| compound | space group | system | observed | theory | remark | result |
|---|---|---|---|---|---|---|
| BiLaSr(100) surface | #139 | 4.9 Å thick layer | - | r²SCAN | - | work function Φ 2.8 eV |
| Nb2CAl | #166 | gallium on the aluminum site, with 25% gallium | - | PBE | - | N(E) within ~0.4 eV of E_F 0.527 states/eV per atom |
| PtSe2 | - | neutral platinum vacancy in a sheet, simulation box of 36 atoms | - | PBE | - | separation of the outermost nuclei along the surface normal 3.674 Å; average outward movement of the atoms coordinating the defect site -0.092 Å; maximum host-atom displacement Δr_max 0.653 Å |
| Cr2WP3 | #187 | niobium on the chromium site, 1 in every 8 substituted | - | rVV10 | - | N(E) within ~0.4 eV of E_F 0.544 states/eV per atom |
| MoNb(100) surface | #65 | 9.7 Å thick layer | - | optB88-vdW | - | work function Φ 4.0 eV |
| Ga3P2As | Imm2 | (010) surface, 17.8 Å film | - | SCAN | - | ionisation energy 5.4 eV |
| WGeSi | #12 | - | - | PBE | - | N(E) within ~0.2 eV of E_F 0.185 states/eV per atom |
| TiHf2NbC4 | P-1 | N substituting for C (next to 3 Hf, 1 Nb and 2 Ti), 1 in 16 | - | r²SCAN | - | N(E) within ~0.4 eV of E_F 0.228 states/eV per atom |
| S | #154 | - | S (Fddd): band gap 2.5 eV | LDA | - | calculated maximum gap around the Fermi energy 2.262 eV; calculated HOMO-LUMO energy gap ΔE_HL 2.262 eV |
| AuGa2 | - | (111) film, about 7 Å thick, with Al for the outermost Ga | - | r²SCAN | - | N(E) within ~0.2 eV of E_F 0.401 states/eV per atom |
| Cd2AgCCl | #6 | nickel on the silver site, 1 in every 6 substituted | - | vdW-DF2 | doubtful: it includes the strain energy of another functional's geometry | substitutional energy 0.1 eV |
| MgH2MoO5 | #2 | neutral oxygen vacancy (site 2 of 5), simulation box of 36 atoms | - | RPBE | - | calculated maximum gap around the Fermi energy 2.859 eV; calculated HOMO-LUMO energy gap ΔE_HL 1.066 eV |